Calculated properties

Crystal & Symmetry & Functional & Result \\
\hline
ordered Hf$_{0.5}$Ti$_{0.5}$O$_{2}$ & Cmmm, #65 & r2SCAN & average volume per atom 11.4 Å^3/atom \\
potassium lithium rhodium oxide (K$_{2}$Li$_{2}$RhO$_{4}$) & C2/m, #12 & PBEsol & a-axis lattice constant 11.64 Å; lattice constant b 3.238 Å; c-axis lattice parameter 5.927 Å; ρ 4.066 g/cm3; average nearest-neighbour interatomic distance 2.052 Å; interaxial angle β in the conventional cell 108.7 degrees \\